According to PBEsol+U, La₂NiO₄ in I4/mmm has a total magnetic moment per atom of 0.00 μ_B/atom.